Computed values

formula & space group & case & method & remark & ⁷³Ge Fermi contact hyperfine interaction [MHz] & ⁷³Ge dipolar hyperfine constant T (A∥ = a$_{iso}$ + 2T) [MHz] \\
\hline
diamond-cubic germanium & Fd$\bar{3}$m & $\mathrm{C_{Ge}}$-$\mathrm{H_{i}}$ pair, at the measured lattice, charge 0, spin 1/2, about C3v symmetry, nucleus: Ge with 4 Ge at 2.44 to 2.45 Å, 7.74 Å from the atom with the most spin, mean of 3 alike & PBEsol on HSE06 geometries & the isotropic part lacks core polarization & -5.14 & -0.47 \\
rutile germania & P4$_2$/mnm & $\mathrm{Mn_{Ge}}$ center, charge 0, spin 3/2, about D2h symmetry, nucleus: Ge with 6 O at 1.87 to 1.91 Å, 3.43 Å from the atom with the most spin, mean of 4 alike & DD-PBE0 on HSE06 geometries & the isotropic part lacks core polarization & -0.89 & -0.09 \\
zinc-blende SiGe & F$\bar{4}$3m & vanadium incorporated on the silicon sublattice, an ordered alloy, charge -1, spin 1, about Td symmetry, nucleus: Ge with 3 Si at 2.38 to 2.39 Å and 1 V at 2.47 Å, 2.47 Å from the atom with the most spin, mean of 4 alike & PBEsol on HSE06 geometries & the isotropic part lacks core polarization & 18.7 & 1.00 \\